Compound	Space group	Case	Functional	Thermopower at 300 K for a doping level of 1e+18 cm⁻³ [μV/K]	Thermopower at 300 K for a doping level of 1e+19 cm⁻³ [μV/K]	Thermopower at 300 K for a doping level of 1e+20 cm⁻³ [μV/K]	Thermopower at 300 K for a doping level of 1e+21 cm⁻³ [μV/K]
tetragonal ordered LiTa0.5Nb0.5O3	P4mm	hole-type charge carriers	r2SCAN + spin-orbit coupling	725	527	328	133